## Mg2CdO3 (Cc)
MACE-MPA-0 (machine-learned potential) results
volume: 13.6 Å³/atom

## tsumoite (BiTe), Sr-on-Bi substitution (site 3 of 3), 1 in 18
HSE06+D3(BJ) results
remark: doubtful: it includes the strain energy of another functional's geometry
substitution energy: -0.75 eV

## Hf2Ti2S5Se3 (Pm)
LC-ωPBE+SOC results
computed widest gap near the Fermi level: 4.830 eV
computed gap between filled and empty levels: 4.830 eV

## orthorhombic Co2Zr2TiHfSi4 (C222)
LDA results
remark: doubtful: it includes the strain energy of another functional's geometry
energy of mixing from HfZrCoSi2 and TiZrCoSi2 in the I-4m2 structure: 3.871 meV/atom

## tetragonal PdPt3Fe4 (P4/mmm), neutral vacancy on the Fe sublattice, 32-atom cell
TASK results
density of states within about 0.4 eV of the Fermi level: 0.585 states/eV per atom
spin polarisation near the Fermi level: -57.90 %
net spin moment of the cell: 54.65 μB
largest spin moment on one atom: 3.418 μB

## monoclinic ZnSc6Se5(010) surface (C2/m), 17.2 Å film
r²SCAN results
surface energy: 0.92 J/m2

## monoclinic Co8NbTi3 (Cm), Ag-on-Ti substitution (next to 12 Co and 4 Ti), 1 in 9
r²SCAN results
substitution energy: 1.72 eV

## monoclinic CrSeI (P21/m)
HSE12s results
hole mass (harmonic mean over directions): 0.603 m_e
largest spin moment on one atom: 3.267 μB

## tetragonal CuCo2Si2 (P4/mbm), Au-on-Co substitution, 1 in 12
WC results
density of states within about 0.4 eV of the Fermi level: 0.348 states/eV per atom

## MoAl2 (Cmcm)
LDA results
density of states within about 0.4 eV of the Fermi level: 0.305 states/eV per atom

## TaW2Mo, (010) film, about 11 Å thick (on the ordered crystal's own axes), with Ru for the outermost Mo
HSE results
work function: 4.65 eV

## monoclinic Cu3Ni8 (C2/m)
N12 results
density of states within about 0.4 eV of the Fermi level: 1.464 states/eV per atom
spin polarisation near the Fermi level: -40.10 %
largest spin moment on one atom: 0.505 μB